{"compound": "amorphous InGaZnO₄ quenched at 3 K/ps", "system": "In atom (neighbours O at 2.08, 2.08, 2.10, 2.17 and 2.24 Å; nearest metal Zn at 2.89 Å), quenched, defect-free, sample ID 1", "method": "r2SCAN ΔSCF", "remark": "not checked against measurements; a learned potential made the glass", "In 3d BE shift vs. mean In BE of the defect-free film [eV]": 0.23}